crystal, symmetry, system, method, remark, result, expt.
tetragonal Al2Te5, "I4/m, no. 87", -, r²SCAN, doubtful, hole mass (harmonic mean over directions) 0.508 m_e, -
hexagonal La3CrAlS7, "P63, no. 173", "neutral interstitial S, simulation box of 24 atoms", r²SCANh, doubtful, calculated widest gap near the Fermi level 1.390 eV, -
RuCoNiAl, I-4m2, "(100) surface, 5.4 Å film", HSE06, -, density of states within about 0.2 eV of the Fermi level 0.256 states/eV per atom; spin polarisation near the Fermi level -17.02 %; largest spin moment on one atom 2.097 μB, -
tetragonal carborundum (SiC), "P42/mnm, no. 136", -, HSE06, -, mean electron mass 0.35 m_e, "SiC (alpha, wurtzite, P63mc): electron mass = 0.6 m_e (300 K)"
rutile VO2, P42/mnm, -, r²SCAN, -, lattice constant a 4.541 Å; lattice constant c 2.829 Å, "a = 4.53, c = 2.869 Å (rutile, high-temperature tetragonal phase)"
monoclinic Ba3Hf3As5P, "Cm, no. 8", -, PET-OMat-S (machine-learned potential), -, transverse speed of sound in a polycrystal 2.342 km/s; elastic Debye temperature 259.5 K, -
orthorhombic V3RuRh4, "Amm2, no. 38", "neutral vacant vanadium site (site 1 of 3), simulation box of 32 atoms", r²SCAN+rVV10, -, density of states within about 0.4 eV of the Fermi level 0.829 states/eV per atom; spin polarisation near the Fermi level 10.96 %; net spin moment of the cell 8.351 μB; largest spin moment on one atom 1.254 μB, -
(001) monoclinic V2Pd5 surface, "C2/c, no. 15", thickness t = 3.5 Å, GGA-PBEsol, -, net moment 0.58 μB/atom, -
(101) tetragonal Cu2ZnBr4 surface, "I-42m, no. 121", thickness t = 5.0 Å, LDA, -, calculated smallest direct gap 2.382 eV, -
cubic Co3Ga, "Fm-3m, no. 225", "Ir replacing Co (next to 8 Co), 1/24 substitution", GAM, doubtful: it includes the strain energy of another functional's geometry, substitution energy 0.15 eV, -
SnGe2Si13, P-42m, -, HSE06, -, calculated widest gap near the Fermi level 0.871 eV; calculated gap between filled and empty levels 0.871 eV, -
monoclinic La6AsP2Se3, "C2/m, no. 12", "neutral He interstitial defect, 36-atom simulation cell, with respect to the elemental phases", GGA-PBEsol, -, defect formation energy 1.25 eV, -
monoclinic La6SiP2S3, "C2/m, no. 12", -, HSE06, -, density of states within about 0.4 eV of the Fermi level 0.270 states/eV per atom, -
(101) tetragonal HfTi3Mn2 surface, "P4/mmm, no. 123", thickness t = 8.6 Å, GGA-PBEsol, -, density of states within about 0.2 eV of the Fermi level 1.009 states/eV per atom; spin polarisation near the Fermi level -17.43 %; largest spin moment on one atom 2.838 μB, -
monoclinic Y3RhPd2In2Sn, "Cm, no. 8", "neutral Y antisite on the In site, 27-atom simulation cell, with respect to the elemental phases", HSE06, doubtful: it includes the strain energy of another functional's geometry, defect formation energy 0.51 eV, -
tetragonal Pt9ZnSn2, "P4/mmm, no. 123", "Pb replacing Sn, 1/8 substitution", r²SCAN, -, density of states within about 0.4 eV of the Fermi level 0.528 states/eV per atom, -
hexagonal Hf2AuN, "P63/mmc, no. 194", "In replacing Au, 1/8 substitution", r²SCAN+D3(BJ)-ATM+SOC, -, density of states within about 0.4 eV of the Fermi level 0.354 states/eV per atom, -
hexagonal Sc5Ir3, "P63/mcm, no. 193", "neutral vacant Ir site, simulation box of 32 atoms", GGA-PBEsol, -, density of states within about 0.4 eV of the Fermi level 0.859 states/eV per atom, -
monoclinic Sr3CaY2O6, "Cm, no. 8", -, HISS, -, volume 15.1 Å³/atom, -
RbCaSb, P4/nmm, "(100) surface, 10.7 Å film", GGA-PBEsol, -, electron affinity 2.22 eV, -
(100) orthorhombic KScRu2O6 surface, "Imm2, no. 44", thickness t = 8.4 Å, r²SCAN, -, work function 4.52 eV, -
trigonal LiNi2Cu9, "P-3m1, no. 164", -, r²SCAN, -, volume 11.2 Å³/atom, -
La2AgSn2, P4/mbm, "(100) surface, 15.2 Å film", GGA-PBEsol, -, density of states within about 0.2 eV of the Fermi level 0.683 states/eV per atom, -
trigonal Rb2KTaNb2O9, "P3m1, no. 156", -, SOGGA11-X, -, calculated band gap 5.70 eV, -
Co2PtNi2, -, "film, in (10-11) orientation,, ≈9-Å-thick layer with the outermost Co substituted by Pd, indices in the ordered crystal's lattice basis", r²SCAN, -, net moment 0.98 μB/atom, -
(100) tetragonal CaCuPtGe2 surface, "I-4m2, no. 119", thickness t = 4.2 Å, HSE06, -, work function 3.81 eV, -
Fe7PtNi6, P4/mmm, "Mn substituting for Fe (site 1 of 4), 14.3% Mn", PBEsol+DMFT, -, largest lasting moment of a d shell in the paramagnet 2.833 μB; largest instantaneous moment of a d shell 3.186 μB, -
(001) orthorhombic ScVO3 surface, "Pnma, no. 62", thickness t = 5.0 Å, r²SCAN, -, surface energy 1.65 J/m2, -
K2NaNbSe4, -, "film, in (100) orientation,, ≈12-Å-thick layer with the outermost Se substituted by Te, indices in the ordered crystal's lattice basis", HSE06, -, calculated smallest direct gap 2.088 eV, -
In4GaAl3P8, Pm, "Zn substituting for Al (site 3 of 3), 1 in 6", r²SCAN, -, lattice constant a 6.924 Å; lattice constant b 4.016 Å; lattice constant c 13.41 Å; mean distance from the doped site to its 4 nearest neighbours 2.406 Å; change in volume per atom -0.399 %, -
(110) cubic YRhSb surface, "F-43m, no. 216", thickness t = 4.6 Å, GGA-PBEsol, -, work function 3.44 eV, -
monoclinic PdAu4In, "C2/m, no. 12", "neutral vacant Pd site, simulation box of 36 atoms", HSE06, -, density of states within about 0.4 eV of the Fermi level 0.257 states/eV per atom, -